Compound	Symmetry	Method	D(EF) [per eV per atom]
Ag5Zn	P4/mmm	DFT (r2SCAN)	0.25
Au1 Cr2 Pt9	P4/mmm, No. 123	DFT (r2SCAN)	1.20
Co7 Ti6	R-3m, No. 166	DFT (r2SCAN)	0.85
Ca2 La1 Pb3 Pt2 Rh1	Amm2, No. 38	DFT (r2SCAN)	0.63
Ga1 Ge1 Pt1 Sc1	Cmc2_1, No. 36	DFT (r2SCAN)	0.41
Sc7BiP5	Cmcm	DFT (r2SCAN)	0.30
Fe5 P4 Zr3	Pm, No. 6	DFT (r2SCAN)	0.43
Mg2 N6 Ta3 Zr1	C2/m, No. 12	DFT (r2SCAN)	0.26
Ca2 Mg1 Sn1	Fm-3m, No. 225	DFT (r2SCAN)	0.36
La8AsSe4S3	R-3m	r2SCAN+rVV10	0.50
Ag1 La6 Pt3	P2_1/m, No. 11	DFT (r2SCAN)	1.00
Au4 In7 Y3	C2/m, No. 12	DFT (r2SCAN)	0.32
SrCaPt2Ga2	P-3m1	DFT (r2SCAN)	0.54
Pd1 Sn4 Sr1	Cmcm, No. 63	DFT (r2SCAN)	0.46
Ni6CuAl3	P21/m	DFT (r2SCAN)	0.52
TiVCo	Cmcm	DFT (r2SCAN)	0.72
Se2 V1	P6_3/mmc, No. 194	r2SCAN+rVV10	0.22
La3 Pd1 Si3	C2/m, No. 12	DFT (r2SCAN)	0.31
NbCoZn	P-62m	DFT (r2SCAN)	0.42
Fe2TiGe	P4/mmm	DFT (r2SCAN)	0.47
Rh1 Ti5 Zn4	P4/mmm, No. 123	DFT (r2SCAN)	0.53
Cu8 Ni1 Zn3	Pm, No. 6	DFT (r2SCAN)	0.31
Ba8 Pd1 Pt3	R-3m, No. 166	r2SCAN+rVV10	0.44
Co1 Ni1 Ti4	P4/mcc, No. 124	DFT (r2SCAN)	1.15
As2 Fe1 Hf2	P6_3/mmc, No. 194	DFT (r2SCAN)	0.49
Ag2 Ba1 Sr1	Fm-3m, No. 225	DFT (r2SCAN)	0.79
Mn2 Si3 Ti3	Cmcm, No. 63	DFT (r2SCAN)	0.69
As4 Hf2 Ni3 Pd1 Ti1	Pm, No. 6	DFT (r2SCAN)	0.11
Al1 Pt5	Cmmm, No. 65	DFT (r2SCAN)	0.86
Rb2Mn2US6	C2/m	r2SCAN+rVV10	0.15
MgPd2As	Cmcm	DFT (r2SCAN)	0.31
Co1 Ti1 Zn2	Pmmn, No. 59	DFT (r2SCAN)	0.41